Simulation summary

PtCu3Al (Imm2)
functional: PBEsol
E_f: -0.3 eV/atom

Mn6Ge2P (No. 189), FM ordering
functional: SCAN+rVV10
remark: doubtful: it relaxed to a cell whose proportions differ from the given one's by over 8%
total magnetic moment per atom: 1.9 μB per atom

GaAsS4 (No. 82)
functional: r²SCAN
elastic stiffness coefficient c33: 44.02 GPa
elastic stiffness coefficient c44: 26.26 GPa
Poisson's ratio (Hill): 0.229
longitudinal acoustic velocity (polycrystalline average): 3.727 km s⁻¹
polycrystalline shear wave velocity: 2.210 km s⁻¹
Debye temperature from elastic constants: 252.1 K

Mn4Co3Ni (No. 139)
functional: MACE-MPA-0 (machine-learned potential)
remark: without LO-TO splitting
ω_max(Γ): 272 cm-1

C2H4N2O2 (No. 14)
functional: HLE17
CBM effective mass: 2.17 m₀

AgCu4CoSn2 (Pmm2)
functional: PET-OMat-S (machine-learned potential)
incompressibility: 105 GPa

C5H3BrN2O2 (P1), at 4 GPa
functional: r2SCAN+D3(BJ)-ATM
calculated lowest direct band-gap energy E_dir: 2.306 eV

NbW3S7Se (No. 156), under an applied pressure of 1 GPa
functional: rev-vdW-DF2
unit cell dimension a: 3.210 Å
c-axis lattice parameter: 24.47 Å
density: 7.209 g/cm^3
⟨dNN⟩: 2.438 Å
shortest Nb–neighbor distance in the first coordination shell: 2.436 Å
longest Nb–neighbour distance in the first coordination sphere: 2.576 Å